DFT results

HSE06 ΔSCF on r²SCAN+rVV10 geometries run on OH-terminated m-HfO2(-111) (terminal OH: 2.3 nm⁻², bridging OH: 2.3 nm⁻²), surface Hf atom (bonded to 6 O, and to Cl of the adsorbate; 1.9 Å below the adsorbate-free surface's top heavy atom) beside intact adsorbed HCl, adsorbate coverage of 0.76 per nm² (remark: its lab check passed, but had no case like this; its calibration, in a metal, may not carry over; at best metastable, as a reacted form is lower; less sure for a transition metal in a compound) finished: core-level Hf 4f7/2 binding energy (from the vacuum level of the adsorbate-free surface, calibrated to one measured line) = 21.55 eV